[r²SCAN] Ca3N2 (space group Ia-3): electrons per atom (filled shells, N 2p) = 4.9, band centre from the valence band top (filled shells, N 2p) = -0.57 eV
[r²SCAN] Ba₂Pd₆AgGe (space group C2/m): electrons per atom (filled shells, Ge 4s) = 1.5, band centre from the Fermi level (filled shells, Ge 4s) = -9.16 eV, electrons per atom (filled shells, Ge 4p) = 2.8, band centre from the Fermi level (filled shells, Ge 4p) = -3.47 eV
[r²SCAN] Y3CoGa (space group C2/m): electrons per atom (filled shells, Ga 4p) = 2.5, band centre from the Fermi level (filled shells, Ga 4p) = -1.70 eV
[r²SCAN+rVV10] GaPTeS₃ (space group P1): electrons per atom (filled shells, Ga 4s) = 1.0, band centre from the valence band top (filled shells, Ga 4s) = -7.69 eV, electrons per atom (filled shells, Ga 4p) = 1.8, electrons per atom (filled shells, P 3p) = 2.9, electrons per atom (filled shells, Te 5s) = 1.8, band centre from the valence band top (filled shells, Te 5s) = -10.34 eV
[r²SCAN] Rb₄SiO₄ (space group C2/c): electrons per atom (filled shells, Rb 4p) = 5.9, band centre from the valence band top (filled shells, Rb 4p) = -10.29 eV, electrons per atom (filled shells, Si 3p) = 0.9, band centre from the valence band top (filled shells, Si 3p) = -2.97 eV, electrons per atom (filled shells, O 2p) = 5.3, band centre from the valence band top (filled shells, O 2p) = -1.48 eV
[r²SCAN] Sr₃GaGe₃ (space group C2/m): electrons per atom (filled shells, Ga 4s) = 1.2, band centre from the Fermi level (filled shells, Ga 4s) = -6.82 eV, electrons per atom (filled shells, Ga 4p) = 2.3, band centre from the Fermi level (filled shells, Ga 4p) = -3.62 eV, electrons per atom (filled shells, Ge 4s) = 1.6, band centre from the Fermi level (filled shells, Ge 4s) = -8.35 eV
[r²SCAN+rVV10] Ba₂ZnGaN (space group P2₁/m): electrons per atom (filled shells, Ga 4p) = 2.8, band centre from the Fermi level (filled shells, Ga 4p) = -1.02 eV, electrons per atom (filled shells, N 2p) = 4.7, band centre from the Fermi level (filled shells, N 2p) = -1.83 eV
[r²SCAN] Ca2B5 (space group C2/c): electrons per atom (filled shells, B 2p) = 2.7, band centre from the Fermi level (filled shells, B 2p) = -4.42 eV